Simulation summary

V3PO7 (R3m, #160), parallel spin alignment | r2SCAN | magnetic moment: 0.55 μB per atom
PdNiCo2 (P21/m, #11), fixed Co2NiCu cell | PBEsol | magnetic moment: 1.06 μB per atom
FeCo3Pd4Ni6 (Pm) | r²SCAN+rVV10 | magnetic moment: 1.05 μB per atom
NiPt2Pd3Fe2 (Pmm2, #25) | PBEsol | magnetic moment: 0.96 μB per atom
GaInZnCu4Mn (P4/mmm, #123) | TM | magnetic moment: 0.44 μB per atom
Ni3CoV2 (P4/mmm, #123) | LDA+SOC | magnetic moment: 0.37 μB per atom
Mn2SnSe4 (I-42m) | HSE06 | magnetic moment: 0.00 μB per atom
PdCo4Fe2 (R3m, #160) | r2SCAN | magnetic moment: 1.86 μB per atom
Ni4PtRh5 (P3m1, #156), -2.4% axial strain in the [0001] direction | PBEsol | magnetic moment: 0.34 μB per atom
UFe2P2 (P4/nmm), +1.5% biaxial strain in the (001) plane, other dimensions held | PBEsol | magnetic moment: 0.05 μB per atom
VHf2S4Te2 (Cm, #8) | r²SCAN+D3(BJ) | magnetic moment: 0.17 μB per atom
CuFe3PtNi (Pmm2), at 2.5 GPa | PBEsol | magnetic moment: 1.50 μB per atom
Fe6Mn (C2/m, #12), +1% axial strain in the [010] direction | r2SCAN (remark: not the ground state; doubtful: it relaxed to a cell whose proportions differ from the given one's by over 8%) | magnetic moment: 2.89 μB per atom
Cd4Mn6TeS3Se6 (Pm) | PBEsol | magnetic moment: 1.49 μB per atom
PtFe2Mn3 (P3m1, #156) | PBEsol (remark: not the ground state; doubtful) | magnetic moment: 0.42 μB per atom
Zn2BeNiS4 (I-42m, #121) | PBEsol | magnetic moment: 0.24 μB per atom